1. CoSiZr (space group Pnma, No. 62), (001) facet, 14.1 Å thick: SG4 (remark: doubtful: it includes the strain energy of another functional's geometry) surface energy 2.86 J/m²
2. strontium trisulfide (SrS₃) (space group Aea2, No. 41), (100) facet, 10.1 Å thick: optB88-vdW surface energy 0.50 J/m²
3. Ba₅Bi₅Ga₂ (space group C2/m, No. 12), (110) facet, 13.4 Å thick: PET-OMAD-S (machine-learned potential) surface energy 0.47 J/m²
4. Co₄Cu (space group R3̄m, No. 166), (101̄1) facet, 6.4 Å thick: SevenNet-0 (machine-learned potential) surface energy 2.39 J/m²
5. In2PAs (space group Pca21), (100) surface, 3.6 Å film: GGA-PBEsol surface energy 0.37 J/m²
6. BeSTe₂Zn₂ (space group P6₃mc, No. 186), (101̄0) facet, 3.5 Å thick: SOGGA surface energy 0.29 J/m²
7. LiORb (space group Pnma, No. 62), (110) facet, 9.2 Å thick: WC (remark: doubtful: it includes the strain energy of another functional's geometry) surface energy 0.67 J/m²
8. Co₃Fe₄ (space group I4/mmm, No. 139), (101) facet, 8.3 Å thick: r²SCAN surface energy 2.96 J/m²
9. VPt8 (space group I4/mmm), (110) surface, 17.6 Å film: WC (remark: doubtful: it includes the strain energy of another functional's geometry) surface energy 2.22 J/m²
10. ordered PbS₀.₂₅Se₀.₇₅ (space group C2/m, No. 12), (010) facet, 10.7 Å thick: PET-MAD-S 1.6 (machine-learned potential) surface energy 0.45 J/m²
11. Al₃Cu₃Ni (space group R3m, No. 160), (112̄0) facet, 6.7 Å thick: HSE (remark: doubtful: it includes the strain energy of another functional's geometry) surface energy 1.39 J/m²
12. IrNb₂Si₂ (space group P4/mbm, No. 127), (100) facet, 9.2 Å thick: HSE (remark: doubtful: it includes the strain energy of another functional's geometry) surface energy 2.55 J/m²
13. Ba3In2As4 (space group C2/m), (110) surface, 12.5 Å film: MS1 (remark: doubtful: it includes the strain energy of another functional's geometry) surface energy 0.41 J/m²
14. ZrCu2In (space group Fm-3m), (110) surface, 9.0 Å film: r²SCAN surface energy 1.58 J/m²
15. Cl₄CsCu₂Tl (space group I222, No. 23), (100) facet, 11.1 Å thick: GGA-PBEsol surface energy 0.08 J/m²
16. cesium borohydride (CsBH₄) (space group F4̄3m, No. 216), (001) facet, 7.2 Å thick: r²SCAN surface energy 0.10 J/m²
17. CuLi₂Sn₂ (space group I4₁/amd, No. 141), (101) facet, 8.6 Å thick: HSE (remark: doubtful: it includes the strain energy of another functional's geometry) surface energy 0.74 J/m²
18. GeN₂OTi (space group Cc, No. 9), (010) facet, 12.0 Å thick: MACE-MPA-0+D3(BJ) (machine-learned potential) surface energy 1.39 J/m²
19. IrNi5Zn6 (space group Cmmm), (010) surface, 18.3 Å film: HSE (remark: doubtful: it includes the strain energy of another functional's geometry) surface energy 1.64 J/m²
20. dihafnium nitride (Hf₂N) (space group P3̄m1, No. 164), (101̄0) facet, 8.3 Å thick: r2SCAN+SOC (remark: doubtful: it includes the strain energy of another functional's geometry) surface energy 2.80 J/m²
21. Mo₃Ta₂V (space group P4/mmm, No. 123), (101) facet, 6.0 Å thick: r2SCAN+SOC (remark: doubtful: it includes the strain energy of another functional's geometry) surface energy 3.31 J/m²
22. ordered CaCuAs₀.₅Sb₀.₅ (space group P6̄m2, No. 187), (112̄0) facet, 4.3 Å thick: r2SCAN+rVV10 surface energy 1.07 J/m²
23. Fe5B2 (space group Cmmm), (100) surface, 5.8 Å film: GGA-PBEsol surface energy 3.26 J/m²
24. lithium peroxide (LiO) (space group Pnma, No. 62), (001) facet, 12.3 Å thick: GGA-PBEsol surface energy 0.96 J/m²